Simulation summary

When LiTeO2Br in P21/m, no. 11 is calculated with AFQMC on cohesion (with the RPA's size correction), the cohesive energy by AFQMC is 3.52 eV per atom and the share of the cohesive energy that comes from correlation is 55 %.
We ran r2SCAN+rVV10 on Si3Te2Se in P-3m1 and found that its shear modulus is 51 GPa and its Young's modulus is 119 GPa.